First-principles data

Within r²SCAN, ZrScCu2Si2 in Pmn21 (2 + 2 superlattice) is found to have a formation energy of -0.69 eV/atom.

In experiments on InCl (cubic, P213), the formation enthalpy is -186 kJ/mol. Within RPA@r2SCAN, InCl in Fm-3m, no. 225 (remark: doubtful: it includes the strain energy of another functional's geometry) is found to have a formation energy of -0.91 eV/atom.

Within LDA, Cd2Ti4SiC in P2/m, no. 10 (superlattice with 1/1 periodicity) is found to have a formation energy of -0.38 eV/atom.

LaTa2Sn2 in I4/mmm, no. 139 was studied in SevenNet-l3i5 (machine-learned potential), where its formation energy equals -0.19 eV/atom.